Calculated properties

formula & space group & case & functional & remark & result \\
\hline
orthorhombic RhSi & Pnma & boron in an interstitial position, another low site, B next to 3 Rh and 4 Si, 1.66 Å from the nearest ideal Rh site & RPBE on rescaled r2SCAN geometries & not checked against measurements & relative energy (above r2SCAN's most stable site, which has B next to 4 Si and 5 Rh; without zero-point energy) 0.15 eV \\
orthorhombic TiSi2 & Cmcm & fluorine in an interstitial position, another low site, F next to 1 Si and 2 Ti, 1.18 Å from the nearest ideal Si site & PBEsol on rescaled r2SCAN geometries & not checked against measurements & relative energy (above r2SCAN's most stable site, which has F next to 1 Si and 2 Ti; without zero-point energy) -0.03 eV \\
Ta2N & P-31m & interstitial H, another low site, H next to 6 Ta and 2 N, 2.14 Å from the nearest ideal Ta site & PBEsol on rescaled r2SCAN geometries & not checked against measurements & relative energy (above r2SCAN's most stable site, which has H next to 6 Ta and 2 N; without zero-point energy) 0.06 eV \\